Simulation summary

Calculations on RuO4 adsorbed on a full inhibitor layer of trimethoxy(propyl)silane (bound by Si(nPr)(OMe)3 + H* → SiC5H13O2* + CH4O; 2.8 per nm²), less one molecule per cell, on amorphous SiO2 surface with an OH density of 4.1 nm⁻² (1.45 nm² cell) with transition-state theory on HSE06-D3(BJ)//r²SCAN+rVV10 (remark: not checked against measurements; one patch of a glass that a learned potential made; the slab has a lower form; with estimated vibrations) yield a Arrhenius activation energy of molecular desorption (250 °C) of 0.58 eV, a log10 of the rate constant of molecular desorption in s⁻¹ (150 °C) of 8.5, a log10 of the rate constant of molecular desorption in s⁻¹ (250 °C) of 9.8 and a log10 of the rate constant of molecular desorption in s⁻¹ (350 °C) of 10.7.

Calculations on tetrakis(dimethylamido)hafnium adsorbed on a full inhibitor layer of (dimethylamino)trimethylsilane (bound by SiMe3(NMe2) → SiC4H12N* + CH3*; 0.9 per nm²) on bare a-Al2O3 (1.11 nm² cell) with transition-state theory on rev-vdW-DF2//r²SCAN+rVV10 (remark: not checked against measurements; one patch of a glass that a learned potential made; with estimated vibrations) yield a Arrhenius activation energy of molecular desorption (250 °C) of 0.85 eV, a log10 of the rate constant of molecular desorption in s⁻¹ (150 °C) of 8.9, a log10 of the rate constant of molecular desorption in s⁻¹ (250 °C) of 10.9 and a log10 of the rate constant of molecular desorption in s⁻¹ (350 °C) of 12.2.

Calculations on MoCl5 adsorbed on a full inhibitor layer of butyltrihydroxysilane (bound by Si(nBu)(OH)3 → SiC4H11O3* + ½ H2; 5.4 per nm²), less one molecule per cell, on clean W(110) surface (1.48 nm² cell) with transition-state theory on r²SCAN+rVV10 (remark: not checked against measurements; each molecule is taken to wait as the bound ion; the adsorbed precursor is ionized, so this holds only at about one per cell; the reference layer relaxed to a lower form; with estimated vibrations) yield a Arrhenius activation energy of molecular desorption (400 °C) of 2.58 eV, a log10 of the prefactor of molecular desorption in s⁻¹ (400 °C) of 16.8, a log10 of the rate constant of molecular desorption in s⁻¹ (250 °C) of -8.0, a log10 of the rate constant of molecular desorption in s⁻¹ (400 °C) of -2.5 and a log10 of the rate constant of molecular desorption in s⁻¹ (550 °C) of 1.0.

Calculations on HfCl4 adsorbed on a full inhibitor layer of trimethoxy(propyl)silane (bound by Si(nPr)(OMe)3 → SiC6H15O3* + ½ H2; 1.9 per nm²), less one molecule per cell, on clean Ru(0001) surface (1.57 nm² cell) with transition-state theory on optB88-vdW//r²SCAN+rVV10 (remark: not checked against measurements; with estimated vibrations) yield a Arrhenius activation energy of molecular desorption (250 °C) of 2.77 eV, a log10 of the rate constant of molecular desorption in s⁻¹ (150 °C) of -15.5, a log10 of the rate constant of molecular desorption in s⁻¹ (250 °C) of -9.1 and a log10 of the rate constant of molecular desorption in s⁻¹ (350 °C) of -4.8.

Calculations on MoO2Br2 adsorbed on β-Si3N4(0001) with 6.0 OH and 6.0 NH per nm² (1.50 nm² cell) with transition-state theory on r²SCAN+rVV10 (remark: not checked against measurements; the slab has a lower form) yield a Arrhenius activation energy of molecular desorption (250 °C) of 0.75 eV, a log10 of the prefactor of molecular desorption in s⁻¹ (250 °C) of 18.0, a log10 of the rate constant of molecular desorption in s⁻¹ (150 °C) of 9.1, a log10 of the rate constant of molecular desorption in s⁻¹ (250 °C) of 10.8, a log10 of the rate constant of molecular desorption in s⁻¹ (350 °C) of 11.9 and a log10 of the rate constant of molecular desorption in s⁻¹ (450 °C) of 12.8.

With transition-state theory on optB88-vdW//r²SCAN+rVV10, we obtain for bis(cyclopentadienyl)ruthenium adsorbed on a full inhibitor layer of bis(dimethylamino)dimethylsilane (bound by SiMe2(NMe2)2 → SiC4H12N* + C2H6N*; 1.1 per nm²), less one molecule per cell, on bare TiN(100) (1.78 nm² cell) (remark: not checked against measurements; with estimated vibrations) a Arrhenius activation energy of molecular desorption (250 °C) of 0.77 eV, a log10 of the rate constant of molecular desorption in s⁻¹ (150 °C) of 7.1, a log10 of the rate constant of molecular desorption in s⁻¹ (250 °C) of 8.9 and a log10 of the rate constant of molecular desorption in s⁻¹ (350 °C) of 10.0.

With transition-state theory on r²SCAN+rVV10, we obtain for dichlorobis(cyclopentadienyl)hafnium adsorbed on a full inhibitor layer of acetylacetone (enol) (bound by Hacac + OH* → C5H7O2* + H2O; 3.3 per nm²), less one molecule per cell, on amorphous HfO2 surface with an OH density of 6.7 nm⁻² (1.19 nm² cell) (remark: not checked against measurements; one patch of a glass that a learned potential made; with estimated vibrations) a Arrhenius activation energy of molecular desorption (250 °C) of 0.56 eV, a log10 of the prefactor of molecular desorption in s⁻¹ (250 °C) of 17.6, a log10 of the rate constant of molecular desorption in s⁻¹ (150 °C) of 10.9, a log10 of the rate constant of molecular desorption in s⁻¹ (250 °C) of 12.2 and a log10 of the rate constant of molecular desorption in s⁻¹ (350 °C) of 13.1.

Calculations on H2 adsorbed on amorphous Ta2O5 with 4.7 OH per nm², carrying the product of O-H* + Ru(dmbd)(CO)3 → O-Ru(CO)3(dmbd·H)* (1.27 nm² cell) with transition-state theory on ωB97M-V//r²SCAN+rVV10 (remark: not checked against measurements; one patch of a glass that a learned potential made; the precursor's own reaction is doubtful; the slab has a lower form) yield a Arrhenius activation energy of molecular desorption (250 °C) of 0.05 eV, a log10 of the rate constant of molecular desorption in s⁻¹ (150 °C) of 12.1, a log10 of the rate constant of molecular desorption in s⁻¹ (250 °C) of 12.2, a log10 of the rate constant of molecular desorption in s⁻¹ (350 °C) of 12.3 and a log10 of the rate constant of molecular desorption in s⁻¹ (450 °C) of 12.3.